Computed values

DFT (PBEsol) run on KRuTeO6 (space group P312), (11-20) surface, 10.4 Å film (remark: not the ground state; doubtful) finished: ionization energy = 5.8 eV
HSE06+D3 run on AlGeTe3 (space group P-31m), sheet, 1 layer finished: ionization energy = 5.7 eV
HSE06 hybrid DFT run on Br4 I2 K2 Ti1 (space group C2/m), (001) facet, 18.7 Å film finished: ionization energy = 6.7 eV
PBEsol+D3(BJ) run on Ga₂Se₃ (gallium(III) selenide) (space group C2/m), free-standing 2D crystal, 1 layer finished: ionization energy = 5.2 eV
HSE06@PBE run on Bi1 Sb3 Se1 Te5 (space group Cm), free-standing 2D crystal, 1 layer (remark: doubtful) finished: ionization energy = 5.2 eV
HSE03 run on Mg2 N2 Zn1 (space group I4/mmm), (110) facet, 6.6 Å film finished: ionization energy = 4.8 eV
r2SCAN meta-GGA run on Cu2 S4 Si1 Sr1 (space group I4̄2m), (100) facet, 15.3 Å film finished: ionization energy = 4.9 eV
TM run on Bi1 Cu1 Se1 Te1 (space group R3̄m), free-standing 2D crystal, 1 layer finished: ionization energy = 5.0 eV
DFT (PBEsol) run on Sn4GeTe5 (space group I4), (110) surface, 13.9 Å film finished: ionization energy = 4.4 eV
HSE06 hybrid DFT run on Rb1 S1 Tl1 (space group C2/m), (110) facet, 4.2 Å film finished: ionization energy = 4.3 eV
r2SCAN meta-GGA run on ilmenite-type ZnTiO3 (space group R-3), (10-11) surface, 12.5 Å film finished: ionization energy = 7.0 eV
vdW-DF3-opt2 run on Cs4 Hg1 P2 (space group R3̄m), (112̄0) facet, 15.3 Å film finished: ionization energy = 2.5 eV
r2SCAN meta-GGA run on AlSe (space group P63mc), sheet, 2 layers finished: ionization energy = 5.8 eV
r2SCAN+rVV10 run on C1 Ge2 Si2 (space group Cm), (010) facet, 3.6 Å film finished: ionization energy = 5.0 eV
DFT (PBEsol) run on InP (indium phosphide), (110) slab, about 10 Å thick, with As for the outermost P finished: ionization energy = 4.9 eV
HSE06 hybrid DFT run on Ba2 Li3 N4 Nb1 (space group C2/c), (001) facet, 4.8 Å film finished: ionization energy = 2.8 eV
HSE06+D3 run on H1 Se2 Y1 (space group P2₁/m), free-standing 2D crystal, 1 layer finished: ionization energy = 6.6 eV
SCAN+rVV10 run on As1 Ga4 In1 P4 (space group Cm), (010) facet, 7.9 Å film finished: ionization energy = 5.5 eV
WC run on CdHg2S3 (space group I-4m2), (100) surface, 8.3 Å film finished: ionization energy = 5.7 eV
HLE17 run on AlOCl, sheet finished: ionization energy = 10.0 eV
MS-B86bl run on Cs3RbNa2As2 (space group P3m1), (11-20) surface, 10.8 Å film finished: ionization energy = 2.2 eV
DFT-LDA run on InAsS3, sheet finished: ionization energy = 6.1 eV
HSE12s run on Ni1 S6 Ta2 (space group C2/m), free-standing 2D crystal, 2 layers finished: ionization energy = 6.0 eV
TM run on RbAu2PSe4 (space group I222), (100) surface, 12.8 Å film finished: ionization energy = 4.9 eV